Simulation summary

We ran r²SCAN on the (001) surface of ZnGa2S4 [P-42m] and found that its surface energy is 0.6 J m-2. When the (11-2) surface plane of Fe13Ge2 [C2/m] is calculated with r²SCAN, the surface energy is 2.3 J m-2. We ran r²SCAN+rVV10 on the (100) surface plane of Cd3Se2S [Cmc2_1] and found that its surface energy is 0.5 J m-2. When the (211) surface plane of B2 ScPt is calculated with r²SCAN, the surface energy is 1.4 J m-2. We ran r²SCAN on the (110) surface plane of Cs2OsO5 [Fmm2] (remark: perhaps lowered by a distortion) and found that its surface energy is 0.2 J m-2. When the (011) surface of GaTiTaO6 [Pna21] is calculated with r²SCAN, the surface energy is 1.3 J m-2. We ran r²SCAN on the (103) surface of DyPt2Si2 [P4/nmm] and found that its surface energy is 1.4 J m-2. When the (021) surface plane of MgSn2Sb2 [Cmc2_1] is calculated with r²SCAN+rVV10, the surface energy is 0.4 J m-2. We ran r²SCAN+rVV10 on the (212) surface plane of HfZnAl2 [P4/mmm] and found that its surface energy is 2.0 J m-2. We ran r²SCAN+rVV10 on the (110) surface plane of AgZn2AlTe4 [I-42m] and found that its surface energy is 0.4 J m-2. When the (100) surface plane of spinel cadmium chromite is calculated with r²SCAN+U (remark: may be polar), the surface energy is 1.7 J m-2. When the (001) surface plane of KCuMnSe3 [P2_1/m] is calculated with r²SCAN, the surface energy is 0.3 J m-2.